Calculated properties

We ran r²SCAN+rVV10 on orthorhombic Sn2SeS (Pmn21, no. 31) (temperature: 300) and found that its r2SCAN Boltzmann-transport lattice thermal conductivity κ_l along the best-conducting direction at 300 K is 2.98 W m-1 K-1, its directionally averaged lattice thermal conductivity κ_l at 300 K for a monoisotopic composition (Peierls–Boltzmann equation, r2SCAN) is 1.78 W m-1 K-1, its relative weight of four-phonon processes in the scattering of heat-conducting phonons at 300 K (r2SCAN Boltzmann transport) is 12.0 %, its r2SCAN BTE mean free path Λ_50 at 50% thermal conductivity accumulation at 300 K is 12.9 nm, its r2SCAN-BTE κ_l ∥ a at 300 K is 2.98 W m-1 K-1 and its lattice thermal cond. κ_latt ∥ b (T = 300 K, r2SCAN, Boltzmann eq.) is 0.78 W m-1 K-1.